First-principles data

TM predicts that S substituting for Se (next to 3 Pd) in PtPd2Te4Se2 (Cm, monoclinic) (sublattice concentration 1/6) (remark: doubtful: the average over energy may be far from the value at the Fermi level itself, and can even change the other way) has a density of states within about 0.4 eV of the Fermi level of 0.394 states/eV per atom.